DFT results

Crystal, Space group, Functional, Remark, Result
monoclinic CaB₁₂H₁₂, C2/c, DFT (r2SCAN), -, field gradient Vzz (Ca) 2.69 ×10²¹ V/m²; field gradient's asymmetry (Ca) 0.06; quadrupole coupling size (Ca) 2.65 MHz; highest NQR line (Ca) 0.568 MHz
hexagonal ordered ZrSb₀.₅As₀.₅, P6₃/mmc, DFT (r2SCAN), "metallic, and in good metals electrons carry most of the heat", bulk over shear modulus 1.78; longitudinal sound speed 5.31 km/s; transverse sound speed 3.01 km/s; mean sound speed 3.35 km/s; Debye temperature 353 K; minimum lattice thermal conductivity 0.79 W/(m K)
monoclinic AuSbO₄, Cc, DFT (r2SCAN), -, mean Bader basin volume (Au) 15.4 Å³; mean Bader basin volume (Sb) 9.5 Å³; mean Bader basin volume (O) 12.0 Å³
hexagonal GdScZn₄ intermetallic, P6/mmm, DFT (r2SCAN), -, unscreened plasma energy of free electrons 4.32 eV; least unscreened plasma energy over polarisations 3.92 eV; lowest plasmon 13.51 eV; plasmonic quality −ε1/ε2 at 633 nm 0.44; sunlight absorbed by an opaque piece 42 %; daylight through a 10 nm film 38 %